O-covered 4H-SiC(11-20) (bare starting surface, 0.9 O nm⁻²), 1.07 nm² slab cell | HSE06//r²SCAN+rVV10 (remark: a rebuilt layer, which a real surface needn't reach; r2SCAN+rVV10 missed its lab check on level shifts; this coverage is unstable against its neighbours, or a lower structure was missed) | highest occupied state of the slab's upper half relative to the vacuum level: -5.83 eV | lowest empty level of the top half of the slab, measured from vacuum: -3.94 eV
SnO2(110) (rutile, initially clean) + 7.0 HF(ads) per nm², 1.29 nm² slab cell | HSE06//r²SCAN+rVV10 (remark: sensitive to the slab's thickness) | highest occupied state of the slab's upper half relative to the vacuum level: -9.75 eV | lowest empty level of the top half of the slab, measured from vacuum: -5.85 eV
11.6 HCl nm⁻² on initially bare hexagonal La2O3(0001), 1.20 nm² slab cell | r²SCAN+rVV10 (remark: a rebuilt layer, which a real surface needn't reach) | highest occupied state of the slab's upper half relative to the vacuum level: -7.38 eV | lowest empty level of the top half of the slab, measured from vacuum: -3.10 eV
Ge(100) 2×1 with each dimer OH-capped on one atom and H-capped on the other, the OH-capped atoms all on the same side of the row, and 1.6 F per nm² substituted for OH, 1.28 nm² slab cell | HSE06//r²SCAN+rVV10 (remark: r2SCAN+rVV10 missed its lab check on level shifts) | highest occupied state of the slab's upper half relative to the vacuum level: -5.80 eV | lowest empty level of the top half of the slab, measured from vacuum: -4.04 eV